Computed values

One Xe atom in sp²-bonded amorphous BN (at the bottleneck found in one amorphous cell, encircled by 9 B and 9 N atoms, centered 1.52 Å from the closest unperturbed network atom, Xe and B making the closest contact at 2.63 Å) was studied in PBE0-D3(BJ) on r2SCAN+rVV10 geometries (remark: not checked against measurements; the glass is a bond-switching model; bonds of the glass change), where its ETS − E_gas for permeation (TS: highest point of the easiest path through the glass, gas: free-gas reference state) equals 4.28 eV and its ETS − E_min for diffusion (TS: highest point of the easiest path through the glass, min: lowest-energy site) equals 4.43 eV.
Within LAK on r2SCAN geometries, a Ga atom (bonded to 4 O; 2.59 Å from the defect) at interstitial H (charge -1; as a hydroxyl; nearest metals Ga at 2.6 Å, In at 2.9 Å, In at 3.0 Å, Ga at 3.8 Å and Zn at 3.8 Å) in InGaZnO4 (amorphous, low density, 4.75 g/cm³) (remark: such values missed their lab check; a learned potential made the glass; metals trap two of the electrons, and in HSE06 such forms are almost never as stable as charge +1) is found to have a ⁷¹Ga quadrupole coupling constant (C_Q) of 6.9 MHz.
Within r2SCAN+rVV10, polar orthorhombic (Pca21) ZrO2 with Pr on 6.25% of the cation sites and compensating vacancies on 1.56% of the O sites (stress-free, one quasi-random Zr30Pr2O63 cell, single domain, axis 1 the long one and 3 along the polarization as counted from fluorite) (remark: not checked against measurements) is found to have an elastic stiffness constant C44 of 82 GPa, an elastic stiffness constant C55 of 76 GPa and an elastic stiffness constant C66 of 108 GPa.
anatase TiO2 with 1 Sn for Ti in 8 formula units (stress-free) was studied in r2SCAN+rVV10 (remark: this method missed its lab check; these methods wrongly put other TiO2 phases below rutile), where its relative phase energy E − E(rutile) equals 29.7 meV per formula unit.